Simulation summary

formula	symmetry	system	functional	remark	result	experimental value
MgAu2Sn	Pm, monoclinic	-	SevenNet-l3i5 (machine-learned potential)	doubtful	volume 20.9 Å³ per atom	-
Cd5SSe4	I-4m2	-	DFT (PBEsol)	-	bulk modulus 54 GPa	-
tetradymite Bi2Te2S	-	-	DFT-LDA	without LO-TO splitting	highest zone-center phonon 194 cm⁻¹	-
ordered Mg0.5Zn0.5Se0.5Te0.5	Cc, monoclinic	-	r2SCAN meta-GGA	-	transverse speed of sound in a polycrystal 2.127 km/s; elastic Debye temperature 234.6 K	-
ordered Sn0.5Ge0.5	P-3m1, trigonal	(0001) plane strained biaxially by +0.8%	LDA (VWN)	-	density of states within about 0.2 eV of the Fermi level 0.236 states/eV per atom; mean Fermi velocity 4.083 10⁵ m/s	-
ordered LiSn0.5Ge0.5Se1.5S0.5	Cm, monoclinic	(100) plane strained biaxially by -1.6%	r2SCAN meta-GGA	without LO-TO splitting	highest zone-center phonon 366 cm⁻¹	-
Mg2Cd	C2/c, monoclinic	-	DFT (PBEsol)	-	volume 21.1 Å³ per atom	-
Ba2CuNiO4	C2/m, monoclinic	(001) plane strained biaxially by -3%, remaining dimensions unchanged	SevenNet-l3i5+D3(BJ) (machine-learned potential)	-	lowest optical phonon at the zone centre (negative if imaginary) 77.85 cm⁻¹	-
MgCd2Zn3Te6	Cm, monoclinic	-	HSE06 hybrid DFT	-	lattice constant a 14.94 Å; lattice constant b 4.476 Å; lattice constant c 12.67 Å; density 5.260 g/cm³; mean distance to the nearest neighbour 2.704 Å; β of the conventional cell 115.5 °	-
Zn3BiClI2	Pm, monoclinic	-	DFT (PBEsol)	doubtful: the gap is so narrow that the bands may be crossed or inverted	calculated band gap 0.03 eV	-
ordered Sn0.125Si0.875	P-4m2, tetragonal	(001) plane strained biaxially by +1.2%	HSE06 hybrid DFT	-	calculated smallest direct gap 0.902 eV	-
Zr2NbC3	I4/mmm, tetragonal	-	DFT (PBEsol)	-	formation energy -0.83 eV per atom	-
LaYNiCu	Amm2, orthorhombic	-	DFT (PBEsol)	-	density of states within about 0.2 eV of the Fermi level 0.847 states/eV per atom; shear modulus (Hill average) 19.36 GPa; Young's modulus (Hill average) 52.84 GPa; Drude plasma energy (mean over directions) 3.618 eV; resistivity times mean free path, ρλ (mean over directions) 13.47 10⁻¹⁶ Ω m²; Poisson's ratio (Hill average) 0.365	-
HfZnGa2	P4/mmm, tetragonal	-	HSE06 hybrid DFT	-	formation energy -0.42 eV per atom	-
ZnWO4	P2/c	-1.2% uniaxial strain along [001]	DFT (PBEsol)	-	lowest optical phonon at the zone centre (negative if imaginary) 87.38 cm⁻¹; mean electronic relative permittivity 5.407; long-wavelength refractive index (mean over directions) 2.325	unstrained ZnWO4 (P2/c): refractive index = 2.19 (single crystal, at 633 nm)
NaGaSnO4	I-4, tetragonal	-	HSE06 hybrid DFT	-	calculated smallest direct gap 4.162 eV	-